Computed values

At the r2SCAN level, monoclinic Pd$_2$Cl$_5$F$_3$ (space group Cm) ((001) in-plane biaxial strain of -3.6%, no out-of-plane cell relaxation) shows a calculated smallest direct gap of 0.339 eV. According to HSE06, cubic HfTiMoCu (space group F-43m) has a volume of 16.2 Å³ per atom. According to DD-RSH-CAM, TiSiO4 (space group Cmmm) (+4.5% shear strain between [010] and [001]) has a calculated band gap of 3.68 eV. According to PBEsol, Ti4ZrMo3C4 (space group R3m) has a density of states within about 0.4 eV of the Fermi level of 0.847 states/eV per atom. According to LDA, tetragonal Zr$_2$TiZn (space group P4$_2$/mmc) has a density of states within about 0.2 eV of the Fermi level of 1.024 states/eV per atom. At the r2SCAN level, trigonal Mg$_3$Hg$_2$ZnS$_6$ (space group P3m1) (same cell size and shape as Cd$_3$Hg$_2$ZnS$_6$) (remark: without LO-TO splitting) shows a highest zone-center phonon frequency of 376 cm⁻¹. According to r2SCAN, BeZnS2 (space group P-4m2) has a volume of 16.9 Å³ per atom. According to PBEsol, rhombohedral Ti$_2$Pt$_2$GePb (space group R3m) has an elastic constant C13 of 105.8 GPa, an elastic constant C33 of 230.7 GPa, an elastic constant C44 of 51.27 GPa, a Poisson's ratio (Hill average) of 0.336, a longitudinal speed of sound in a polycrystal of 4.439 km/s and a transverse speed of sound in a polycrystal of 2.208 km/s.